Calculated properties

GaN, interstitial Mo, charge +1, spin 1/2, about C3v symmetry, nucleus: N with 4 Ga at 1.92 to 2.20 Å and 1 Mo at 2.25 Å, 2.25 Å from the atom with the most spin, mean of 3 alike by DD-PBE0 on HSE06 geometries => a_iso(¹⁴N) 1.14 MHz, ¹⁴N dipolar HFCC A_dip (A∥ = A_iso + 2A_dip) 2.22 MHz, CQ(¹⁴N) 0.70 MHz, Voronoi atomic spin population ρ 0.047 electrons
h-BN [P63/mmc], Al on B's site next to N on B's site, at the measured lattice, charge -1, spin 1/2, about C1 symmetry, nucleus: N with 3 B at 1.44 to 1.50 Å, 1.5 Å from the atom with the most spin by r2SCAN on HSE06 geometries (remark: this charge is never the stable one; a lower, rearranged state exists; in a test radical the isotropic part was over 25% off the all-electron value) => a_iso(¹⁴N) 28.9 MHz, ¹⁴N dipolar HFCC A_dip (A∥ = A_iso + 2A_dip) 4.14 MHz
AlN, Ge substituting for Al complexed with Hf substituting for Al, charge +1, spin 1/2, about C1 symmetry, nucleus: N with 2 Al at 1.87 to 1.88 Å, 1 Ge at 1.94 Å and 1 Hf at 2.05 Å, 1.94 Å from the atom with the most spin by r2SCAN on HSE06 geometries (remark: this charge is never the stable one; in a test radical the isotropic part was over 25% off the all-electron value) => a_iso(¹⁴N) 39.3 MHz, ¹⁴N dipolar HFCC A_dip (A∥ = A_iso + 2A_dip) 5.60 MHz
β-Si3N4 [P6_3/m], P substituting for Si complexed with Ti substituting for Si, charge -2, spin 1/2, about C1 symmetry, nucleus: N with 1 P at 1.66 Å, 1 Si at 1.69 Å and 1 Ti at 1.94 Å, 1.94 Å from the atom with the most spin by HSE06 => a_iso(¹⁴N) -4.89 MHz, ¹⁴N dipolar HFCC A_dip (A∥ = A_iso + 2A_dip) -0.63 MHz, CQ(¹⁴N) 2.30 MHz, electric field gradient asymmetry parameter 0.16, Voronoi atomic spin population ρ 0.017 electrons, spin-up minus spin-down s occupation in the atom's PAW sphere -0.002 electrons